Simulation summary

Formula; Case; Functional; Remark; Result
a-InGaZnO4 model prepared by cooling at 3 K/ps; "O atom (bonded to 1 In, 2 Ga and 1 Zn; 4.00 Å from the defect) at interstitial H (charge -1; as a hydroxyl; nearest metals Zn at 2.2 Å, In at 2.6 Å, Ga at 2.6 Å, In at 2.7 Å and In at 2.8 Å)"; r²SCAN; "such values missed their lab check; a learned potential made the glass; metals trap two of the electrons, and in HSE06 such forms are almost never as stable as charge +1; includes a lasting rearrangement of the glass"; "quadrupole coupling C_Q of ¹⁷O -2.22 MHz; field-gradient asymmetry η 0.44"
amorphous In-Ga-Zn-O (In:Ga:Zn = 3:1:2); "O atom (bonded to 1 In, 1 Ga and 2 Zn; 2.48 Å from the defect) at interstitial H (charge +1; as a hydroxyl; nearest metals Zn at 2.4 Å, In at 2.5 Å, Ga at 2.6 Å, Ga at 2.9 Å and In at 2.9 Å)"; r²SCAN; "such values missed their lab check; a learned potential made the glass; includes a lasting rearrangement of the glass"; "quadrupole coupling C_Q of ¹⁷O 1.69 MHz; field-gradient asymmetry η 0.88"
amorphous In-Ga-Zn oxide (In:Ga:Zn = 1:4:1); "O atom (bonded to 1 In and 2 Ga; 3.47 Å from the defect) at an O vacancy holding two H (charge +2; as one H on metal and a hydroxyl; the missing O was bonded to 1 In and 2 Ga; nearest metals Ga at 1.6 Å, Ga at 2.0 Å, In at 2.6 Å, Ga at 3.2 Å and Ga at 3.3 Å)"; r²SCAN; "such values missed their lab check; a learned potential made the glass"; "quadrupole coupling C_Q of ¹⁷O 3.77 MHz; field-gradient asymmetry η 0.73"
amorphous In-Ga-Zn-O (In:Ga:Zn = 2:1:3); "O atom (bonded to 1 In and 3 Zn; 3.40 Å from the defect) at interstitial H (charge -1; as a hydroxyl; nearest metals Zn at 2.3 Å, Zn at 2.4 Å, Zn at 2.5 Å, In at 2.5 Å and Zn at 2.7 Å)"; LAK on r2SCAN geometries; "such values missed their lab check; a learned potential made the glass; it may ionize in a larger cell; metals trap two of the electrons, and in HSE06 such forms are almost never as stable as charge +1; includes a lasting rearrangement of the glass"; quadrupole coupling C_Q of ¹⁷O 3.40 MHz